PBEsol on r²SCAN geometries gives Cr solute in vanadium nitride (space group No. 187) (rich limits from the elemental reference phases or the onset of spontaneous vacancy formation, neglecting secondary compound phases) (remark: the same calculation in r2SCAN missed its lab check) an equilibrium Ea for V-vacancy-assisted diffusion from the ground-state site, V-rich of 7.65 eV and an equilibrium Ea for V-vacancy-assisted diffusion from the ground-state site, N-rich of 4.89 eV.